BeSiP2 (space group I-42d) by a fit to the RPA's screening (on r²SCAN's bands) => range-separation parameter of the model dielectric function 1.28 Å⁻¹
ZnGa2GeAsP3 (space group Cm) by a fit to the RPA's screening (on r²SCAN's bands) => range-separation parameter of the model dielectric function 1.23 Å⁻¹